First-principles data

Compound; Symmetry; Case; Functional; Remark; Work function [eV]
Zr2NbCN2; I4/mmm; (001) surface, 13.7 Å film; GGA-PBEsol; -; 2.48
rhombohedral Y₄RuCu₂Zn(112̄0) slab; R3̄m, no. 166; t_film = 12.2 Å; GGA-PBEsol; -; 3.31
ScZrN2; R-3m; (11-20) surface, 4.8 Å film; HSE; -; 2.39
BaPtPdAl2; Cmme; (110) surface, 6.7 Å film; v2-sregTM; -; 3.36
tetragonal Y₂NiIn(110) slab; P4/mmm, no. 123; t_film = 9.6 Å; MGGAC; -; 3.42
TiPdP; Pnma; (001) surface, 10.9 Å film; HSE; -; 3.77
rhombohedral Nb₇Fe₆(101̄1) slab; R3̄m, no. 166; t_film = 12.6 Å; N12; doubtful; 3.79
Y2PdAg; P4/mmm; (110) surface, 19.8 Å film; HISS; -; 3.22
tetragonal SrPdP(100) slab; I4₁md, no. 109; t_film = 10.5 Å; LDA; -; 2.95
Heusler TiCo₂Ge(110) slab; -; t_film = 4.1 Å; r²SCAN; doubtful; 4.23
rhombohedral BaSrPtSi(112̄0) slab; R3m, no. 160; t_film = 10.7 Å; SOGGA; -; 2.58
hexagonal Sr₂Cu₃Al₆(101̄0) slab; P6̄2m, no. 189; t_film = 6.7 Å; v2-sregTM; -; 3.30
La₂Ni₃Si₂; -; thin film exposing the (001) face, around 12 Å in thickness, indices relative to the ordered structure's axes, outermost Ni exchanged for Pd; optB88-vdW; -; 4.02
tetragonal MnRuSe₂; P4̄m2, no. 115; two-dimensional crystal, thickness 1 layer; r2SCAN+D3(BJ); doubtful; 4.47
Pt₃Au₂; -; thin film exposing the (0001) face, ~12 Å slab cut parallel to {111} of the cubic parent structure, with Pd occupying the outermost Pt sites; vdW-DF3-opt2; doubtful; 5.65
hexagonal Hf₃PtAl₃Ge₂(101̄0) slab; P6̄2m, no. 189; t_film = 5.9 Å; r2SCAN+SOC; -; 3.60
Cu5Al2Si; I4/mmm; (100) surface, 3.8 Å film; GGA-PBEsol; -; 4.54
tetragonal CaZrP(001) slab; P4/nmm, no. 129; t_film = 7.7 Å; HSE; doubtful; 1.94
TaWC₂; -; thin film exposing the (112̄0) face, ~7 Å thick, outermost Ta replaced by Nb; r²SCAN; -; 4.18
trigonal Au₄In₃Sb₃(112̄0) slab; P3m1, no. 156; t_film = 9.1 Å; HSE; -; 4.33
Ta2MnFe; P4/mmm; (110) surface, 4.3 Å film; PBEsol+SOC; doubtful; 4.58
trigonal LaScNi₂Ga₂(101̄0) slab; P3̄m1, no. 164; t_film = 7.4 Å; r²SCAN; doubtful: the cells may differ in a second way, such as a distortion that only some of them made, so their differences needn't come from the stated change; 3.11
MgScIr₂Ga₂; -; thin film exposing the (112̄0) face, ~9 Å thick; vdW-DF-cx; -; 4.15
orthorhombic Zr₂PtSi₂Ge(100) slab; Pmn2₁, no. 31; t_film = 4.0 Å; r2SCAN+SOC; -; 4.65